{"compound": "copper", "space_group": "#225", "system": "(111)-oriented surface, t_film = 6.2 Å", "lab value": "work function 4.86 eV (single crystal, (111) face, photoelectric)", "method": "PBEsol", "vacuum work function [eV]": 4.86}
{"compound": "ordered K1.5Na0.5Se", "space_group": "#115", "method": "SevenNet-l3i5+D3(BJ) (machine-learned potential)", "cell volume per atom [Å3/atom]": 33.9}